{"compound": "Zr2Fe12Si5", "space_group": "C2, #5", "method": "r²SCAN", "theoretical E_gap [eV]": 0.00}